{"compound": "yttrium iron oxide YFe2O4", "space_group": "No. 166", "system": "(01-15) surface, top layer Fe, then O, O and Y", "method": "r²SCAN", "direction-averaged surface stress (tensile positive) [N/m]": 1.8}
{"compound": "AuCd-type MoIr(100) surface", "system": "top layer MoIr, then MoIr", "method": "r²SCAN", "direction-averaged surface stress (tensile positive) [N/m]": 2.6}
{"compound": "Ta", "space_group": "Im-3m", "system": "(211) surface, ending in half a plane of Ta over Ta", "method": "r²SCAN", "direction-averaged surface stress (tensile positive) [N/m]": 2.6}
{"compound": "CsAuCl4", "space_group": "C2/c", "system": "(10-1) surface, ending in Cl over Cl and CsAu", "method": "r2SCAN+rVV10", "direction-averaged surface stress (tensile positive) [N/m]": 0.2}
{"compound": "GeSb4S7(103) surface", "space_group": "No. 11", "system": "top layer S, then S, a half layer of Ge2S2, Sb, Sb, S, Sb and S", "method": "r2SCAN+rVV10", "direction-averaged surface stress (tensile positive) [N/m]": 0.1}
{"compound": "lonsdaleite Ge(0001) surface", "system": "top layer Ge, then Ge", "method": "r²SCAN", "direction-averaged surface stress (tensile positive) [N/m]": -0.4}
{"compound": "thortveitite-type Ca2As2O7(110) surface", "space_group": "No. 12", "system": "top layer 2 O, then Ca", "method": "r²SCAN", "direction-averaged surface stress (tensile positive) [N/m]": 1.0}
{"compound": "Cu2(OH)3Cl", "space_group": "P21/m", "system": "(001) surface, ending in Cl over H", "method": "r2SCAN+rVV10", "direction-averaged surface stress (tensile positive) [N/m]": 0.0}
{"compound": "nickel boride Ni3B", "space_group": "No. 62", "system": "(010) surface, top layer Ni, then NiB", "method": "r²SCAN", "direction-averaged surface stress (tensile positive) [N/m]": 2.7}
{"compound": "bismuth iron sulfide Bi4FeS7", "space_group": "No. 12", "system": "(31-1) surface, top layer S, then Bi", "method": "r²SCAN", "direction-averaged surface stress (tensile positive) [N/m]": -0.1}
{"compound": "rock-salt PbSe", "space_group": "Fm-3m", "system": "(100) surface, ending in PbSe over PbSe", "method": "r2SCAN+rVV10", "direction-averaged surface stress (tensile positive) [N/m]": 0.1}
{"compound": "hcp Tc", "space_group": "P63/mmc", "system": "(10-11) surface, ending in Tc over Tc", "method": "r²SCAN", "direction-averaged surface stress (tensile positive) [N/m]": 4.8}
{"compound": "BaPdAuIn2 intermetallic", "space_group": "No. 129", "system": "(101) surface, top layer Au, then In", "method": "r²SCAN", "direction-averaged surface stress (tensile positive) [N/m]": 0.3}
{"compound": "titanium copper oxide Ti3CuO", "space_group": "No. 63", "system": "(130) surface, top layer Cu, then 3 Ti", "method": "r²SCAN", "direction-averaged surface stress (tensile positive) [N/m]": 2.1}
{"compound": "SrPdIn intermetallic", "space_group": "No. 62", "system": "(001) surface, top layer In, then Pd", "method": "r²SCAN", "direction-averaged surface stress (tensile positive) [N/m]": 0.2}
{"compound": "chalcopyrite ZnSnAs2(001) surface", "system": "top layer a half layer of As, then ZnSn", "method": "r2SCAN+rVV10", "direction-averaged surface stress (tensile positive) [N/m]": 1.0}
{"compound": "Sn2P2Se6(011) surface", "space_group": "No. 14", "system": "top layer Se, then Sn", "method": "r2SCAN+rVV10", "direction-averaged surface stress (tensile positive) [N/m]": 0.1}
{"compound": "scandium titanium nitride Sc4TiN5", "space_group": "No. 139", "system": "(101) surface, top layer a half layer of N, then Sc, N, Sc, N and Ti", "method": "r²SCAN", "direction-averaged surface stress (tensile positive) [N/m]": -0.2}
{"compound": "bismuth manganese tin oxide BiMnSnO6", "space_group": "No. 102", "system": "(100) surface, top layer O, then 2 O, BiMnSn, 2 O, O, O and 2 O", "method": "r²SCAN", "direction-averaged surface stress (tensile positive) [N/m]": 0.4}
{"compound": "Cu3AsS4", "space_group": "Pmn21", "system": "(110) surface, ending in CuS over CuS and CuS", "method": "r²SCAN", "direction-averaged surface stress (tensile positive) [N/m]": -0.4}
{"compound": "lanthanum palladium antimonide LaPdSb2", "space_group": "No. 129", "system": "(001) surface, top layer a half layer of Sb, then La", "method": "r2SCAN+rVV10", "direction-averaged surface stress (tensile positive) [N/m]": 0.2}
{"compound": "silver palladium fluoride AgPdF5", "space_group": "No. 71", "system": "(110) surface, top layer a half layer of F, then F and AgPdF2", "method": "r²SCAN", "direction-averaged surface stress (tensile positive) [N/m]": 1.0}
{"compound": "titanium tantalum nitride Ti4TaN4", "space_group": "No. 87", "system": "(110) surface, top layer TiN, then TiN and Ta", "method": "r²SCAN", "direction-averaged surface stress (tensile positive) [N/m]": 1.5}
{"compound": "orthorhombic Ag2SO4", "space_group": "Fddd", "system": "(111) surface, ending in Ag over O", "method": "r²SCAN", "direction-averaged surface stress (tensile positive) [N/m]": 0.8}